DFT results

With r2SCAN, we obtain for MgCdP<sub>2</sub>O<sub>7</sub> [C2] an energy offset between the first and second valence bands of 0.24 eV.